Computed values

Compound, Space group, System, Theory, Remark, Result
Si-terminated C54-TiSi₂(111) with one outermost-layer Si atom replaced by Mo, -, cell edges a₀ < b₀ < c₀, rev-vdW-DF2, this method missed its lab check on pure metals; the clean surface is partly reconstructed, "E_sub (Mo replacing Si, solid Mo and Si as references) 1.81 eV; E_segr from a like site at 4.4 Å depth to this site (negative if exothermic) 0.17 eV"
breaking of the Si-C bond by H2O attack on Si(OH)F₂-CH₃ (a molecular model of low-k organosilicate) in aqueous media, -, "pure water, 3 explicit water molecules added, via the associative pathway", r²SCAN-D4/SMD//B3LYP-D4, this method missed its lab check, "effective activation Gibbs energy at 25 °C (maximum rise above the lowest preceding minimum, reactants included) 145.6 kJ mol⁻¹; base-10 logarithm of the per-bond Eyring rate (s⁻¹) in neat water at 25 °C -12.7"
Ru(EtCp)2 adsorbed on β-Si3N4(0001) with 6.0 F and 6.0 NH per nm², -, associative (non-dissociative) adsorption at 0.67 nm⁻², r²SCAN+rVV10, -, "substrate deformation energy E_def,sub 0.01 eV; molecular deformation energy on adsorption 0.02 eV; interaction energy (E_int) of the distorted fragments, adsorbate and surface -0.76 eV; nonlocal correlation contribution to the adsorption energy (dispersion) -0.58 eV"
hexagonal La2O3, P-3m1, "interstitial Zr, in the lowest form on its migration path", PBEsol, not checked against measurements, "trace of the relaxation volume tensor for q = +4, E_F at the VBM 38.4 Å³; relaxation volume at charge +4, Fermi level at the bottom of the conduction band 39.8 Å³"